tetragonal Sn3Mg5K2 (space group No. 139) | DFT-r2SCAN | perceptual lightness L* 80 | a* value -3 | CIE b* 0.00 | CIELAB chroma C* 3
rhombohedral Ga3Pt3Sc (space group No. 148) | DFT-r2SCAN | Pt–Ga nearest-neighbor distance 2.53 Å | Sc–Pt nearest-neighbor distance 2.75 Å
orthorhombic Zn7Ag5Y (space group No. 44) | DFT-r2SCAN | bulk resistivity times mean free path along the axis where the product is largest 16.9 ×10⁻¹⁶ Ω m²
cubic TiAg3RbSe4 (space group No. 215) | DFT-r2SCAN | r2SCAN band gap without spin-orbit coupling 1.54 eV
Pd6CuGa2 (space group P42/mnm) | DFT-r2SCAN | imaginary part of the interband dielectric function at 3 eV 9.2 | imaginary part of the interband dielectric function at 5 eV 6.0
orthorhombic AuZr4C2 (space group No. 63) | DFT-r2SCAN | Zr 4d contribution to N(EF) in states per eV per Zr atom 0.73 | Au 5d contribution to N(EF) in states per eV per Au atom 0.16 | C 2p contribution to N(EF) in states per eV per C atom 0.12
tetragonal PtBa2Se (space group No. 123) | r2SCAN+rVV10 shifted to the HSE06 gap | refractive index n (λ → ∞) 2.84 | high-frequency dielectric constant 8.09 | real refractive index (589 nm) 3.33 | static electronic birefringence 0.087 | birefringence at 589 nm 0.077 | direct absorption edge (α = 1 μm⁻¹) 1.62 eV
triclinic C4H4ClCuN2S (space group No. 2) | r2SCAN+rVV10 | 24 component of the elastic stiffness tensor in Voigt notation -3.2 GPa | 25 component of the elastic stiffness tensor in Voigt notation -4.1 GPa | 26 component of the elastic stiffness tensor in Voigt notation 0.3 GPa | 34 component of the elastic stiffness tensor in Voigt notation 6.6 GPa | 35 component of the elastic stiffness tensor in Voigt notation -6.4 GPa | 36 component of the elastic stiffness tensor in Voigt notation 0.4 GPa
monoclinic Cs2PdC2O6 (space group No. 12) | DFT-r2SCAN | 2p-projected electron count per O site in the occupied bands 4.8 | band center ε_2p − E_VBM of occupied O states -3.98 eV
monoclinic CuPd4Nb (space group No. 12) | DFT-r2SCAN | incompressibility 190 GPa
hexagonal Zn6Y2Sr (space group No. 191) | DFT-r2SCAN | imaginary part of the interband dielectric function at 3 eV 5.4 | imaginary part of the interband dielectric function at 5 eV 7.6
BiScBr6 (space group C2) | r2SCAN with spin–orbit coupling | valence-band spin splitting 82 meV | SOC-induced conduction-band spin splitting 140 meV